Computed values

PBE predicts that Zn2Cd4S3Se3 [P3m1] (-0.75% biaxial strain in the (0001) plane) has a lattice constant a of 4.136 Å, a unit-cell parameter c of 20.75 Å, a crystal density of 4.935 g/cm^3, a mean nearest-neighbour (NN) spacing of 2.517 Å, a shortest S–neighbor distance in the first coordination shell of 2.354 Å and a largest S–ligand distance in the first coordination shell of 2.568 Å.

PET-OMat-S (machine-learned potential) predicts that Li6Cl5I [Cmmm] has a heat of formation of -1.81 eV/atom.